First-principles data

formula & symmetry & functional & result \\
\hline
C14H10CdN2O5 & P2/c, monoclinic & r2SCAN+rVV10 & electrons per atom (filled shells, C 2p) 2.6; band centre from the valence band top (filled shells, C 2p) -4.93 eV; electrons per atom (filled shells, O 2p) 4.8; band centre from the valence band top (filled shells, O 2p) -3.95 eV \\
Ag2 F8 Sc1 Sr1 & P-1, triclinic & r2SCAN meta-GGA & electrons per atom (filled shells, Ag 4d) 9.6; band centre from the valence band top (filled shells, Ag 4d) -1.56 eV; electrons per atom (filled shells, Sc 3d) 1.0; band centre from the valence band top (filled shells, Sc 3d) -4.14 eV; electrons per atom (filled shells, F 2p) 5.7; band centre from the valence band top (filled shells, F 2p) -3.46 eV \\
Ag1 Au2 Pt3 & P-3m1, trigonal & r2SCAN meta-GGA & electrons per atom (filled shells, Pt 5d) 9.1; band centre from the Fermi level (filled shells, Pt 5d) -2.77 eV; electrons per atom (filled shells, Ag 4d) 9.8; band centre from the Fermi level (filled shells, Ag 4d) -4.43 eV; electrons per atom (filled shells, Au 5d) 9.7; band centre from the Fermi level (filled shells, Au 5d) -4.23 eV \\
Ga3 Lu5 O1 & I4/mcm, tetragonal & r2SCAN meta-GGA & electrons per atom (filled shells, Ga 4p) 2.6; band centre from the Fermi level (filled shells, Ga 4p) -1.89 eV; electrons per atom (filled shells, O 2p) 4.8; band centre from the Fermi level (filled shells, O 2p) -6.17 eV \\
Br4 Cl3 Se1 Ta3 & P3m1, trigonal & r2SCAN+rVV10 & electrons per atom (filled shells, Cl 3p) 5.2; band centre from the valence band top (filled shells, Cl 3p) -5.12 eV \\
Ga4 Ni2 Rh1 Y1 & R-3m, rhombohedral & r2SCAN meta-GGA & electrons per atom (filled shells, Y 4d) 2.1; band centre from the Fermi level (filled shells, Y 4d) -2.20 eV; electrons per atom (filled shells, Ni 3d) 8.9; band centre from the Fermi level (filled shells, Ni 3d) -2.08 eV; electrons per atom (filled shells, Rh 4d) 8.4; band centre from the Fermi level (filled shells, Rh 4d) -3.17 eV \\
Sc4MgRuGa2 & R-3m & r2SCAN meta-GGA & electrons per atom (filled shells, Ga 4p) 2.9; band centre from the Fermi level (filled shells, Ga 4p) -2.38 eV \\
Ce1 Zn2 & Imma, orthorhombic & r2SCAN meta-GGA & electrons per atom (filled shells, Ce 5d) 2.9; band centre from the Fermi level (filled shells, Ce 5d) -1.80 eV; electrons per atom (filled shells, Ce 4f) 1.2; band centre from the Fermi level (filled shells, Ce 4f) -0.29 eV; electrons per atom (filled shells, Zn 3d) 9.9; band centre from the Fermi level (filled shells, Zn 3d) -7.21 eV \\